Simulation summary

Rb$_2$Hg intermetallic in Fm$\bar{3}$m by PBE → atomic volume 60 Å³ per atom
La5Sm3Mg2Cu2 in F-43m by r²SCAN → atomic volume 31 Å³ per atom
ZnI$_2$ (zinc(II) iodide) in P6$_3$mc by r2SCAN+D4 → atomic volume 36 Å³ per atom
CaCo2 in Fd-3m by PBE → atomic volume 16 Å³ per atom
titanium beryllium carbide TiBe$_2$C$_2$ in I4/mmm by r²SCAN → atomic volume 7 Å³ per atom
W$_2$N$_3$ (ditungsten trinitride) in P6$_3$/mmc by r²SCAN → atomic volume 12 Å³ per atom
V$_3$Fe$_2$Ge$_3$B in P6$_3$/mcm by PBEsol → atomic volume 12 Å³ per atom
LiPb$_3$ intermetallic in Pm$\bar{3}$m by r²SCAN → atomic volume 28 Å³ per atom